HoFe3Ge2 [P63/mmc] by r²SCAN => shear modulus 58 GPa, Young's modulus 150 GPa
inverse trirutile Cr2WO6 by r²SCAN+U => shear modulus 115 GPa, Young's modulus 296 GPa
rhombohedral CdGaSbS [#160] by r²SCAN => shear modulus 26 GPa, Young's modulus 68 GPa
monoclinic LaCrPO6 [#9] by r²SCAN+U => shear modulus 64 GPa, Young's modulus 172 GPa
TiTa4W3 [R3m] by r²SCAN => shear modulus 75 GPa, Young's modulus 204 GPa
V3Co20B6 [Fm-3m] by r²SCAN => shear modulus 117 GPa, Young's modulus 301 GPa
orthorhombic InOF [#70] by r²SCAN => shear modulus 64 GPa, Young's modulus 170 GPa
hexagonal LaVGe3 [#194] by r²SCAN+rVV10 => shear modulus 71 GPa, Young's modulus 170 GPa
orthorhombic La4P3Se [#65] by r²SCAN => shear modulus 46 GPa, Young's modulus 115 GPa
monoclinic C6Te2F12 [#14] by r²SCAN => shear modulus 4 GPa, Young's modulus 9 GPa
Nb2BC [Cmcm] by r²SCAN => shear modulus 171 GPa, Young's modulus 424 GPa
Mo3Te3Br [R-3] by r²SCAN+rVV10 => shear modulus 12 GPa, Young's modulus 32 GPa
monoclinic AgNpSe2 [#14] by r²SCAN => shear modulus 23 GPa, Young's modulus 62 GPa
Pt2InTe3 [P-3m1] by r²SCAN => shear modulus 24 GPa, Young's modulus 62 GPa
orthorhombic NaLiCrO4 [#63] by r²SCAN+U => shear modulus 22 GPa, Young's modulus 58 GPa
orthorhombic Y3CTe [#63] by r²SCAN => shear modulus 51 GPa, Young's modulus 124 GPa
orthorhombic NbRuSi [#46] by r²SCAN => shear modulus 97 GPa, Young's modulus 256 GPa
cubic Y4RuCd [#216] by r²SCAN => shear modulus 26 GPa, Young's modulus 68 GPa
monoclinic In3Te2Se2 [#12] by r²SCAN+rVV10 => shear modulus 24 GPa, Young's modulus 62 GPa
orthorhombic Ba7Al4Ge9 [#42] by r²SCAN => shear modulus 29 GPa, Young's modulus 71 GPa
monoclinic K2In2Te3 [#12] by r²SCAN+rVV10 => shear modulus 12 GPa, Young's modulus 30 GPa
orthorhombic Rb2Mg2Te3 [#62] by r²SCAN+rVV10 => shear modulus 13 GPa, Young's modulus 33 GPa
tetragonal Mg2MoO4 [#91] by r²SCAN+U => shear modulus 66 GPa, Young's modulus 172 GPa
rhombohedral Sr6Nb7O21 [#148] by r²SCAN+rVV10 => shear modulus 101 GPa, Young's modulus 260 GPa